With r²SCAN+SOC, we obtain for a v(C)[0] center in orthorhombic Zr₂CN [Pmmm] (in-plane biaxial strain of +3%, (100) orientation (pseudocubic {110}), 32-atom simulation cell) a density of states within about 0.4 eV of the Fermi energy of 0.262 states/eV per atom. With TPSS, we obtain for ThGeTe [I4/mmm] (remark: doubtful) a density of states within about 0.4 eV of the Fermi energy of 0.245 states/eV per atom.